{"formula": "Er3Cu4Sn4", "sg": "C2/m", "xc": "DFT-r2SCAN", "Er 5d orbital occupancy per atom": 2.2, "centroid of the occupied Er 5d PDOS (E_F = 0) [eV]": -2.51, "Cu 3d orbital occupancy per atom": 9.7, "centroid of the occupied Cu 3d PDOS (E_F = 0) [eV]": -3.26, "Sn 5s orbital occupancy per atom": 1.4, "centroid of the occupied Sn 5s PDOS (E_F = 0) [eV]": -7.99}
{"formula": "Mg3Au4Al7", "sg": "C2/m", "xc": "DFT-r2SCAN", "Au 5d orbital occupancy per atom": 9.6, "centroid of the occupied Au 5d PDOS (E_F = 0) [eV]": -6.02, "Al 3p orbital occupancy per atom": 2.5, "centroid of the occupied Al 3p PDOS (E_F = 0) [eV]": -4.00}
{"formula": "NaPb2ScO6", "sg": "R3", "xc": "DFT-r2SCAN", "Pb 6s orbital occupancy per atom": 1.0, "mean energy of the filled lead 6s states measured from the valence band edge [eV]": -6.48, "Pb 6p orbital occupancy per atom": 0.9, "mean energy of the filled lead 6p states measured from the valence band edge [eV]": -2.85, "Sc 3d orbital occupancy per atom": 1.1, "mean energy of the filled scandium 3d states measured from the valence band edge [eV]": -1.94}
{"formula": "dicalcium cuprate", "sg": "Immm", "xc": "DFT-r2SCAN", "Cu 3d orbital occupancy per atom": 9.3, "mean energy of the filled copper 3d states measured from the valence band edge [eV]": -3.13, "O 2p orbital occupancy per atom": 5.3, "mean energy of the filled oxygen 2p states measured from the valence band edge [eV]": -3.10}
{"formula": "La2PdAl7", "sg": "I41md", "xc": "DFT-r2SCAN", "Al 3p orbital occupancy per atom": 2.1, "centroid of the occupied Al 3p PDOS (E_F = 0) [eV]": -3.17}
{"formula": "Cu2GeTe2S", "sg": "Imm2", "xc": "DFT-r2SCAN", "Cu 3d orbital occupancy per atom": 9.7, "centroid of the occupied Cu 3d PDOS (E_F = 0) [eV]": -2.55, "Ge 4s orbital occupancy per atom": 1.5, "centroid of the occupied Ge 4s PDOS (E_F = 0) [eV]": -9.02, "Ge 4p orbital occupancy per atom": 2.2, "Te 5s orbital occupancy per atom": 1.8}
{"formula": "Rb2K2OI2", "sg": "I4/mmm", "xc": "r2SCAN+rVV10", "I 5p orbital occupancy per atom": 5.7, "mean energy of the filled iodine 5p states measured from the valence band edge [eV]": -3.48}
{"formula": "Ba3Pd2In", "sg": "P21/c", "xc": "DFT-r2SCAN", "In 5p orbital occupancy per atom": 2.8, "centroid of the occupied In 5p PDOS (E_F = 0) [eV]": -1.58}
{"formula": "Sr3Mg2Ag4", "sg": "C2/m", "xc": "DFT-r2SCAN", "Ag 4d orbital occupancy per atom": 9.9, "centroid of the occupied Ag 4d PDOS (E_F = 0) [eV]": -5.09}
{"formula": "potassium trihydrogen selenite", "sg": "Pbcn", "xc": "r2SCAN+rVV10", "O 2p orbital occupancy per atom": 4.9, "mean energy of the filled oxygen 2p states measured from the valence band edge [eV]": -2.55}
{"formula": "Sc2GaGe2", "sg": "Immm", "xc": "DFT-r2SCAN", "Ge 4s orbital occupancy per atom": 1.3, "centroid of the occupied Ge 4s PDOS (E_F = 0) [eV]": -8.78, "Ge 4p orbital occupancy per atom": 3.1, "centroid of the occupied Ge 4p PDOS (E_F = 0) [eV]": -3.14}
{"formula": "Y3Mg3Ag2Ga", "sg": "P-62m", "xc": "DFT-r2SCAN", "Y 4d orbital occupancy per atom": 2.2, "centroid of the occupied Y 4d PDOS (E_F = 0) [eV]": -1.60, "Ag 4d orbital occupancy per atom": 9.7, "centroid of the occupied Ag 4d PDOS (E_F = 0) [eV]": -5.28, "Ga 4s orbital occupancy per atom": 1.5, "centroid of the occupied Ga 4s PDOS (E_F = 0) [eV]": -6.47}
{"formula": "TlBa2YF8", "sg": "I-4m2", "xc": "DFT-r2SCAN", "Tl 6s orbital occupancy per atom": 1.9, "mean energy of the filled thallium 6s states measured from the valence band edge [eV]": -1.86, "Tl 6p orbital occupancy per atom": 0.4, "mean energy of the filled thallium 6p states measured from the valence band edge [eV]": -3.20, "Ba 5p orbital occupancy per atom": 5.9, "mean energy of the filled barium 5p states measured from the valence band edge [eV]": -10.18}
{"formula": "CaFe2Si2B", "sg": "P4/mmm", "xc": "DFT-r2SCAN", "Fe 3d orbital occupancy per atom": 6.9, "centroid of the occupied Fe 3d PDOS (E_F = 0) [eV]": -2.71, "Si 3p orbital occupancy per atom": 3.1, "centroid of the occupied Si 3p PDOS (E_F = 0) [eV]": -3.56, "B 2p orbital occupancy per atom": 2.6, "centroid of the occupied B 2p PDOS (E_F = 0) [eV]": -3.95}
{"formula": "La3InGe", "sg": "Fmmm", "xc": "DFT-r2SCAN", "La 5d orbital occupancy per atom": 2.1, "centroid of the occupied La 5d PDOS (E_F = 0) [eV]": -1.65, "La 4f orbital occupancy per atom": 0.2, "centroid of the occupied La 4f PDOS (E_F = 0) [eV]": -1.05, "In 5s orbital occupancy per atom": 1.1, "centroid of the occupied In 5s PDOS (E_F = 0) [eV]": -5.43}
{"formula": "Sr2Rh3Ir2B4", "sg": "Fmmm", "xc": "DFT-r2SCAN", "Rh 4d orbital occupancy per atom": 8.3, "centroid of the occupied Rh 4d PDOS (E_F = 0) [eV]": -2.65, "Ir 5d orbital occupancy per atom": 7.9, "centroid of the occupied Ir 5d PDOS (E_F = 0) [eV]": -3.67, "B 2p orbital occupancy per atom": 2.5, "centroid of the occupied B 2p PDOS (E_F = 0) [eV]": -3.83}
{"formula": "KCa2NpO6", "sg": "R3", "xc": "DFT-r2SCAN", "K 3p orbital occupancy per atom": 6.0, "mean energy of the filled potassium 3p states measured from the valence band edge [eV]": -11.34, "Np 6d orbital occupancy per atom": 1.8, "mean energy of the filled neptunium 6d states measured from the valence band edge [eV]": -2.98, "Np 5f orbital occupancy per atom": 3.5, "mean energy of the filled neptunium 5f states measured from the valence band edge [eV]": -1.75}
{"formula": "Ta2Nb2Pd", "sg": "I4/mmm", "xc": "DFT-r2SCAN", "Ta 5d orbital occupancy per atom": 3.8, "centroid of the occupied Ta 5d PDOS (E_F = 0) [eV]": -2.34, "Nb 4d orbital occupancy per atom": 4.3, "centroid of the occupied Nb 4d PDOS (E_F = 0) [eV]": -1.97, "Pd 4d orbital occupancy per atom": 9.1, "centroid of the occupied Pd 4d PDOS (E_F = 0) [eV]": -4.26}
{"formula": "K2Fe2O(C2O4)2Cl2·4H2O", "sg": "Fdd2", "xc": "r2SCAN+U+rVV10", "C 2p orbital occupancy per atom": 1.9, "mean energy of the filled carbon 2p states measured from the valence band edge [eV]": -6.72, "O 2p orbital occupancy per atom": 4.8, "mean energy of the filled oxygen 2p states measured from the valence band edge [eV]": -3.44, "Cl 3p orbital occupancy per atom": 5.6, "mean energy of the filled chlorine 3p states measured from the valence band edge [eV]": -1.61}
{"formula": "MgHgSn2As4", "sg": "I-4", "xc": "r2SCAN+rVV10", "Hg 5d orbital occupancy per atom": 9.9, "mean energy of the filled mercury 5d states measured from the valence band edge [eV]": -6.86, "Sn 5s orbital occupancy per atom": 1.3, "mean energy of the filled tin 5s states measured from the valence band edge [eV]": -8.00, "Sn 5p orbital occupancy per atom": 2.2, "As 4s orbital occupancy per atom": 1.7}
{"formula": "La5ZnSn3", "sg": "P63/mcm", "xc": "DFT-r2SCAN", "La 5d orbital occupancy per atom": 2.2, "centroid of the occupied La 5d PDOS (E_F = 0) [eV]": -1.52, "La 4f orbital occupancy per atom": 0.1, "centroid of the occupied La 4f PDOS (E_F = 0) [eV]": -1.05, "Zn 3d orbital occupancy per atom": 10, "centroid of the occupied Zn 3d PDOS (E_F = 0) [eV]": -7.47}
{"formula": "La3Y2Mg3", "sg": "Immm", "xc": "DFT-r2SCAN", "La 5d orbital occupancy per atom": 2.7, "centroid of the occupied La 5d PDOS (E_F = 0) [eV]": -1.05, "La 4f orbital occupancy per atom": 0.1, "centroid of the occupied La 4f PDOS (E_F = 0) [eV]": -0.57, "Y 4d orbital occupancy per atom": 2.1, "centroid of the occupied Y 4d PDOS (E_F = 0) [eV]": -0.84}
{"formula": "ZrPtGa", "sg": "P-62m", "xc": "DFT-r2SCAN", "Zr 4d orbital occupancy per atom": 2.9, "centroid of the occupied Zr 4d PDOS (E_F = 0) [eV]": -2.92, "Pt 5d orbital occupancy per atom": 8.8, "centroid of the occupied Pt 5d PDOS (E_F = 0) [eV]": -4.34, "Ga 4s orbital occupancy per atom": 1.2, "centroid of the occupied Ga 4s PDOS (E_F = 0) [eV]": -7.24}
{"formula": "C13H14AgF3N2O5S", "sg": "P-1", "xc": "r2SCAN+rVV10", "F 2p orbital occupancy per atom": 5.1, "mean energy of the filled fluorine 2p states measured from the valence band edge [eV]": -6.95}